rhombohedral SrInGaSnO6 (R3, #146), using the SrAlInSnO6 cell parameters by r²SCAN → lowest zone-centre optic mode frequency (negative when imaginary) 132.5 1/cm, average electronic part of the relative permittivity 4.019, orientationally averaged refractive index in the long-wavelength limit 2.005, Δn (ne − no) -0.026
MgZn3Se2Te2 (P3m1) by PBEsol → lowest zone-centre optic mode frequency (negative when imaginary) 32.00 1/cm, lattice thermal conductivity at 300 K, averaged over x, y and z 6.271 W/(m·K), lattice contribution to the thermal conductivity normal to the c axis at 300 K 6.974 W/(m·K), orientation-averaged phonon thermal conductivity at 300 K for isotopically pure material 6.506 W/(m·K)
orthorhombic MgRuIn (Pmmm, #47) by HSE06 → lowest zone-centre optic mode frequency (negative when imaginary) 130.4 1/cm
TaVCu6Zn4 (I4/mmm), at 10 GPa by MACE-MPA-0 (machine-learned potential) → lowest zone-centre optic mode frequency (negative when imaginary) 87.33 1/cm
monoclinic GaCl2I (C2/m, #12), P = 3 GPa by rVV10 → lowest zone-centre optic mode frequency (negative when imaginary) 10.60 1/cm
LaCr2Si2C (P4/mmm), +1% uniaxial strain along [001] by HSE06 → lowest zone-centre optic mode frequency (negative when imaginary) 168.6 1/cm
monoclinic Ba2CaNbO6 (C2/m, #12), uniaxially strained by -4.5% along [100], zero transverse strain by PBEsol → lowest zone-centre optic mode frequency (negative when imaginary) 15.03 1/cm
NaHClBr (Cm), +1.5% biaxial strain in the (100) plane, other dimensions held by r²SCAN+D3(BJ) → lowest zone-centre optic mode frequency (negative when imaginary) 71.16 1/cm, average electronic part of the relative permittivity 2.453, orientationally averaged refractive index in the long-wavelength limit 1.566
V3Co2Ir (C2/m) by r²SCAN → lowest zone-centre optic mode frequency (negative when imaginary) 100.1 1/cm
MnP-type NiSi, biaxial ε∥ = +2%, (100) plane by HSE03 → lowest zone-centre optic mode frequency (negative when imaginary) 147.9 1/cm
Hf3MoAl2 (P-3m1) by MACE-MPA-0 (machine-learned potential) → lowest zone-centre optic mode frequency (negative when imaginary) 86.10 1/cm
trigonal MgZn2F6 (P-31m, #162), P = 4 GPa by r²SCAN → lowest zone-centre optic mode frequency (negative when imaginary) 71.48 1/cm, average electronic part of the relative permittivity 2.274, orientationally averaged refractive index in the long-wavelength limit 1.508, Δn (ne − no) -0.041
orthorhombic SnSi4 (Imm2, #44) by PBEsol → lowest zone-centre optic mode frequency (negative when imaginary) 62.49 1/cm, lattice thermal conductivity at 300 K, averaged over x, y and z 32.59 W/(m·K), orientation-averaged phonon thermal conductivity at 300 K for isotopically pure material 34.89 W/(m·K)
orthorhombic VNi5 (Cmmm, #65) by PBEsol → lowest zone-centre optic mode frequency (negative when imaginary) 182.9 1/cm
Ti3O (R-3c), on the lattice of Zr3O by HSE06 → lowest zone-centre optic mode frequency (negative when imaginary) -57.53 1/cm
β-MoB2 (R-3m), at 5 GPa by r²SCAN → lowest zone-centre optic mode frequency (negative when imaginary) 196.8 1/cm